First-principles data

crystal & case & theory & remark & segregation energy from the same sort of site in bulk Al$_{3}$Sc (negative if bound) at the most stable site [eV] \\
\hline
Cl substituting for Al at the Σ11 (113)[1-10] symmetric tilt grain boundary in L12 Al3Sc & 0.9 solute atoms per nm² & RPBE & not checked against measurements & -1.28 \\